formula, space group, case, method, remark, substitutional energy [eV]
r-BN, "R3m, no. 160", "O_N, 1 in 32", r2SCAN+rVV10, -, 1.7
güggenite (Cu2MgO3), -, "Ta_Mg, 1 in 8", N12, doubtful: it includes the strain energy of another functional's geometry, -1.5
Hf2CSb, "R-3m, no. 166", "Si_Sb, 1 in 7", HSE06, -, 0.4
Hf3S2Te4, "P3m1, no. 156", "As_Te (site 1 of 4), 1 in 16", PET-OMat-S (machine-learned potential), doubtful: it includes the strain energy of another functional's geometry, 0.7